Calculated properties

Formula  Symmetry  System  Functional  Remark  Result  measured
Na3Gd3IrAs4  P63mc  -  PBE+U  -  largest spin moment on one atom 6.980 μB  -
Ge1 O4 Zr1  Cmmm, #65  -  SevenNet-0 (machine-learned potential)  -  bulk modulus 196 GPa  Ge1 O4 Zr1 (I41/a): bulk modulus 238 GPa
2H-ZnS  -  -1.5% equibiaxial strain in (0001)  PBEsol+D3(BJ)  -  energy relative to the unstrained cell 4.902 meV/atom; mean in-plane stress, positive in tension -2.546 GPa  -
Sn4Ge9Si3  P3m1  -1.5% uniaxial strain along [0001]  PBEsol  -  volume 24.8 Å³/atom  -
O8 Si1 Sn3  R3̄, #148  -  PBEsol  -  bulk modulus 234 GPa  -
Mo1 S2  R3̄m, #166  -  LDA  -  density of states within about 0.2 eV of the Fermi level 0.282 states/eV per atom; energy relative to the R3m structure 262.8 meV/atom  -
willemite-II Si₃N₄  I4̄3d, #220  under biaxial strain of -4.5% in the (110) plane, other dimensions fixed  PBEsol  -  electron effective mass 0.57 m_e  Si3N4 (amorphous): electron mass 0.5 m_e (film, approximate value)
CrWN2  R-3m  on the lattice of CrNbN2  PBEsol  -  density of states within about 0.2 eV of the Fermi level 0.688 states/eV per atom; mean Fermi velocity 4.271 10⁵ m/s; spin polarisation near the Fermi level 17.28 %; largest spin moment on one atom 1.964 μB  -
MgAg2  Immm  -  PBE+D3(BJ)  -  density of states within about 0.4 eV of the Fermi level 0.303 states/eV per atom  -
zinc-blende GaN  -  +2.4% axial strain along [001] at fixed cross-section  revPBE+D3  -  lowest optical phonon at the zone centre (negative if imaginary) 551.5 cm⁻¹  -
Zn4SSeTe2  P4/mmm  -  RPBE  -  density of states within about 0.2 eV of the Fermi level 0.308 states/eV per atom  -
C1 Hf1  P6₃mc, #186  -  PBE  doubtful  mean electronic relative permittivity 14.27  -
CuIn4GaS8  F-43m  -  r2SCAN  doubtful: it includes the strain energy of another functional's geometry  formation energy -0.72 eV/atom  -
Cd1 Hg1 Te2  P3m1, #156  -  Stillinger-Weber (force field)  without LO-TO splitting  highest zone-center phonon 198 cm-1  -
Co5 Pd2  C2/m, #12  -  LDA  -  density of states within about 0.2 eV of the Fermi level 1.072 states/eV per atom; spin polarisation near the Fermi level -67.02 %; largest spin moment on one atom 1.749 μB  -
Cd3 Ge1 O4  Cm, #8  -  rev-vdW-DF2  -  density of states within about 0.2 eV of the Fermi level 0.190 states/eV per atom  -